{"formula": "CuSn₂SeS₃", "sg": "R3̄m", "case": "neutral C interstitial, cell size N_atoms = 28", "xc": "HSE06", "N(E) within ~0.4 eV of E_F [states/eV per atom]": 0.140}
{"formula": "BaSi2", "sg": "P6/mmm", "case": "(10-11) surface, 8.7 Å film", "xc": "HSE06", "remark": "doubtful", "E_vac − E_F [eV]": 3.05}
{"formula": "SeO₂", "sg": "P4₁2₁2", "experiment": "SeO2 (P42/mbc): formation enthalpy -230 kJ/mol (298 K)", "xc": "MACE-MPA-0 (machine-learned potential)", "formation energy per atom [eV atom⁻¹]": -0.80}
{"formula": "Y₃Cu₈Ga", "sg": "Cm", "case": "Y-site Ta (next to 12 Cu, 1 Ga and 3 Y), 1 out of 9", "xc": "PET-OMat-S (machine-learned potential)", "substitutional energy [eV]": 1.98}
{"formula": "LaYBi2", "sg": "R-3m", "case": "neutral Y-on-La antisite, 28-atom cell, from the pure elements", "xc": "PBEsol", "energy of formation [eV]": 0.27}
{"formula": "GaAl₂PAs₂(100) surface", "sg": "Immm", "case": "7.2-Å-thick slab", "xc": "vdW-DF-cx", "remark": "doubtful: it includes the strain energy of another functional's geometry", "surface formation energy [J m⁻²]": 0.88}
{"formula": "Tl₂HgSnTe₄(100) surface", "sg": "I4̄2m", "case": "8.4-Å-thick slab", "xc": "r2SCAN", "surface formation energy [J m⁻²]": 0.17}
{"formula": "In₂Ga₂PAs₃", "sg": "Fmm2", "case": "neutral antisite As on the P sublattice, 32-atom supercell, referenced to the pure elements", "xc": "PBEsol", "energy of formation [eV]": 0.10}